First-principles data

## thallium indium telluride (Tl7InTe4) (space group P3m1, trigonal)
r2SCAN meta-GGA results
energy relative to the composition-weighted average of In2Te and Tl2Te in their P-3m1 forms: 0.488 meV/atom